Computed values

Task: estimate the r2SCAN+rVV10 result for a Cl atom (in Cl4Nb; bonded to Nb, and to Al of the surface; one of 2 alike) of reacted NbCl5 (split into Cl4Nb (on Al and O) and Cl (on Al)) on bare alpha-Al₂O₃ (0001) (coverage 0.73 per nm²) (remark: other products may be lower).
Answer: chlorine–niobium bond length 2.63 angstrom, d(Cl–Al_surf) 2.24 angstrom and height above the topmost non-hydrogen atom of the adsorbate-free surface 2.4 angstrom